At the r2SCAN level, interfacial diffusion of B at the Mo(110)/β-Si3N4(0001) coincidence interface (near-coincidence 15:2 cell, rotated through 19.5°, Si3N4 layer under 3.6% and 1.5% in-plane strain) (remark: this method missed its lab check; an idealized interface; some host atoms leave their sites in the lowest form) shows an Em of interstitial B along [-111] of 2.25 eV and an Em of interstitial B along [1-12] of 1.97 eV.